First-principles data

When LaMgNi2Pb2 in P-3m1 is calculated with r2SCAN meta-GGA, the net moment is 0.00 μB/atom.

We ran r2SCAN meta-GGA on MgBeSe2 in I-42d and found that its net moment is 0.00 μB/atom.

When Mn5Si3-type Zr5Si3 is calculated with r2SCAN meta-GGA, the net moment is 0.00 μB/atom.

When SrLaPt2P2 in P-6m2 is calculated with r2SCAN meta-GGA, the net moment is 0.00 μB/atom.

We ran r2SCAN+rVV10 on Cu2SiSeS2 in Imm2 and found that its net moment is 0.00 μB/atom.

When Ca2Rh3Si in R-3m is calculated with r2SCAN meta-GGA, the net moment is 0.00 μB/atom.

When CdNi7Ge12O32 in Cm is calculated with r2SCAN+U (remark: the magnetic order is undecided), the net moment is 0.04 μB/atom.

We ran r2SCAN meta-GGA on SrPd4Sb2 in P42/mnm and found that its net moment is 0.00 μB/atom.

We ran r2SCAN meta-GGA on Zr2TaC2 in P3m1 (remark: the magnetic order is undecided) and found that its net moment is 0.13 μB/atom.

We ran r2SCAN+U on SrNiF6 in R-3m and found that its net moment is 0.00 μB/atom.

When Ag40BiSb7S32 in Cm is calculated with r2SCANh, the net moment is 0.00 μB/atom.

We ran r2SCAN meta-GGA on FeCo4Ni4 in I4/mmm and found that its net moment is 1.42 μB/atom.

We ran r2SCAN+rVV10 on Mg3Sb2 in Ia-3 and found that its net moment is 0.00 μB/atom.

We ran r2SCAN meta-GGA on Lu17Al6VO36 in P1 (remark: the magnetic order is undecided) and found that its net moment is 0.03 μB/atom.

We ran HSE06 hybrid DFT on Nd2ZnPtO6 in P21/c (remark: 4f moments left out) and found that its net moment is 0.00 μB/atom.

When Sr3Bi2Se6 in Cmcm is calculated with HSE06+D3, the net moment is 0.00 μB/atom.

When Y7CuI12 in R-3 is calculated with r2SCAN+rVV10 (remark: the magnetic order is undecided), the net moment is 0.02 μB/atom.

When ThMg4Al2 in P42/mnm is calculated with r2SCAN meta-GGA, the net moment is 0.00 μB/atom.

When Mg6HfS8 in Fm-3m is calculated with r2SCAN meta-GGA, the net moment is 0.00 μB/atom.

When Zr5N6 in P63/mcm is calculated with r2SCAN meta-GGA, the net moment is 0.00 μB/atom.

When Nd5Pt2Bi in I4/mcm is calculated with r2SCAN meta-GGA (remark: 4f moments left out), the net moment is 0.04 μB/atom.

We ran r2SCAN meta-GGA on Ga7WSi8O28 in P1 (remark: the magnetic order is undecided) and found that its net moment is 0.07 μB/atom.

We ran r2SCAN meta-GGA on MoRu4Ga3 in I4/mmm and found that its net moment is 0.00 μB/atom.

When Ho3ScO6 in R-3 is calculated with r2SCAN meta-GGA (remark: 4f moments left out), the net moment is 0.00 μB/atom.